Calculated properties

TASK run on BeZnS2, (11-20) film, about 7 Å thick ({110} on the underlying cubic axes), with O for the outermost S finished: electron affinity χ = 1.96 eV
WC run on Mg₈Bi (I4/mmm, #139), (100) face, d_slab = 4.9 Å (remark: doubtful: it includes the strain energy of another functional's geometry) finished: surface energy per unit area = 0.88 J m⁻²